DFT results

Compound, Method, Remark, "Mixing enthalpy (reference states: Ge and Sn, both in space group Fd-3m) [meV/atom]"
zinc-blende Sn0.5Ge0.5, WC, doubtful: it includes the strain energy of another functional's geometry, 16.11